Computed values

formula, system, method, remark, result
"the aqueous cleavage of the Si-O bond of Si(OH)-O at a corner of the prism Si6O9, on the edge between its two triangles, whose other corners bear H (a cluster model of SiO2) by F⁻", "3 further explicit waters, etchant at 1 mol/L, associative path", ωB97M-V/SMD//B3LYP-D4, this method missed its lab check, Gibbs free energy barrier at 25 °C (largest rise from the reactants or any preceding minimum) 59.0 kJ mol⁻¹; decadic logarithm of the Eyring–Polanyi rate per bond in s⁻¹ at 25 °C with etchant at 1 mol dm⁻³ 2.5; decimal logarithm of the second-order Eyring rate coefficient per bond in dm³ mol⁻¹ s⁻¹ at 25 °C and infinite dilution 2.5
aqueous cleavage of the Si-C bond of Si(OH)3-CH2SiH3 (a cluster model of SiC or SiCO) by F⁻ with NH4⁺, "with 3 extra water molecules treated explicitly, 1 mol L⁻¹ preassembled etchant, via an associative pathway", ωB97M-V/SMD//B3LYP-D4, this method missed its lab check, Gibbs free energy barrier at 25 °C (largest rise from the reactants or any preceding minimum) 137.0 kJ mol⁻¹; per-bond log10 TST rate (rate in s⁻¹) for 1 M preassociated etchant at T = 25 °C -11.2
aqueous cleavage of the Hf-O bond of Hf(OH)3-OZr(OH)3 (a cluster model of doped or mixed HfO2) by HF with H3O⁺, "alternative to the lowest reaction path found, bond from metal to entering group formed first, 3 extra explicit waters, c(etchant) = 1 mol/L, etchant fragments already together", LC-ωPBE-D3(BJ)/SMD//B3LYP-D4, "this method missed its lab check; the metal has fewer neighbors than in many solids, so may react far more easily than its film; the metal may hold too few waters; ωB97M-V's barriers on metals are below measured ones; forms with a further bridge, which can be much lower, were left out", Gibbs free energy barrier at 25 °C (largest rise from the reactants or any preceding minimum) 77.0 kJ mol⁻¹
aqueous cleavage of the Ge-O bond of Ge(OH)3-OSiH3 (a cluster model of SiGe's oxide) by two HF, "with 3 extra water molecules treated explicitly, 1 mol L⁻¹ preassembled etchant, via an associative pathway", r2SCAN-D4/SMD//B3LYP-D4, this method missed its lab check, Gibbs free energy barrier at 25 °C (largest rise from the reactants or any preceding minimum) 35.1 kJ mol⁻¹; per-bond log10 TST rate (rate in s⁻¹) for 1 M preassociated etchant at T = 25 °C 6.6